{"compound": "hexagonal zinc monosulfide", "method": "GGA-PBEsol", "remark": "doubtful", "κL along the c axis at 300 K [W/(m K)]": 42.97, "average lattice thermal conductivity of the isotopically pure crystal at 300 K [W/(m K)]": 49.45, "experimental value": "ZnS (F-43m): thermal conductivity 27 W/(m K) (m-ZnS grade)"}